Calculated properties

Task: estimate the HISS result for a stack of HfO2/nitrided SiO2 on Si(001) (interface 2, the first interface of SiO2 with HfO2) (remark: one small model of the interface; the same calculation in HSE06 missed its lab check).
Answer: valence band discontinuity, Ev of amorphous SiO₂ minus Ev of amorphous HfO₂ -0.40 eV and height of the amorphous HfO₂ conduction band edge above that of amorphous SiO₂ -1.78 eV

Q: What does PBE0-D3(BJ)//ωB97X-D3(BJ) give for gaseous Ru(EtCp)Me⁻ (doublet, anion of: (ethylcyclopentadienyl)(methyl)ruthenium) (remark: a ground state's spin is unsure)?
A: The Eel(quartet) − Eel(doublet) is 0.17 eV.

Task: estimate the rev-vdW-DF2//r2SCAN+rVV10 result for H2O adsorbed on a full inhibitor layer of HCOOH (bound by HCOOH → CHO2* + ½ H2; 7.6 per nm²) on clean (0001) surface of ruthenium (surface cell area 1.57 nm²) (remark: r2SCAN+rVV10 missed its lab check on layers' densities and losses).
Answer: energy of molecular adsorption, with negative values meaning bound -0.85 eV

Q: What does PBEsol on HSE06 geometries give for a Si dangling bond (backed by two O and one Si) (charge +1; 1.0 Å into the amorphous SiO2 from the interface; nearest its centre are Si at 0.0 Å, O at 1.6 Å and O at 1.6 Å) in a stack of Si₀.₇₅Ge₀.₂₅(110)/SiO₂ heterostructure with the Si₀.₇₅Ge₀.₂₅ epitaxially strained to Si (remark: atoms' shifts narrowly missed their lab check; one small model of the interface)?
A: The defect-induced initial-state Si 2p core-level shift for one atom 0.0 Å from the defect center is 1.93 eV, the defect-induced O 1s BE shift without final-state effects (one atom 1.6 Å from the defect center, lower signed value of the 2 site types there) is 1.45 eV, the initial-state O 1s core-level shift (CLS) in binding energy due to the defect for a single atom at 1.6 Å from its centre (higher in value of 2 inequivalent sites there) is 1.52 eV, the defect-induced initial-state Si 2p core-level shift for one atom 2.3 Å from the defect center is 0.99 eV, the defect-induced initial-state Si 2p core-level shift for one atom 2.9 Å from the defect center is 0.79 eV and the defect-induced initial-state Si 2p core-level shift for one atom 3.0 Å from the defect center is 0.76 eV.